Within B3LYP, the lithium vanadium iodide LiVI3 in P6_3/mmc, no. 194 (remark: not the ground state) is found to have a wavenumber of the lowest-lying optical phonon at the Brillouin zone centre (negative if imaginary) of -179.8 cm⁻¹.